DFT results

Formula, Case, Theory, Result
solid Cu(C8H14NO)2 (C8H14NO has SMILES CC([O-])=CC(C)=NC(C)C), "molecular crystal, space group C2/c, 2 formula units per primitive cell", rev-vdW-DF2, mean Cu-O bond length 1.956 Å; mean Cu-N bond length 1.965 Å; shortest intermolecular C-H contact 2.62 Å; shortest intermolecular O-H contact 2.42 Å; shortest intermolecular H-H contact 2.27 Å
solid Cu(C7H10F6NO2)2 (C7H10F6NO2 has SMILES COCCNCC([O-])(C(F)(F)F)C(F)(F)F), "P-1 phase, molecular solid, 3 formula units in each primitive cell", rev-vdW-DF2, mean Cu-O bond length 1.943 Å; mean Cu-N bond length 2.024 Å; shortest intermolecular O-H contact 1.85 Å; shortest intermolecular F-H contact 2.36 Å; shortest intermolecular O-N contact 2.88 Å; shortest intermolecular Cu-C contact 3.98 Å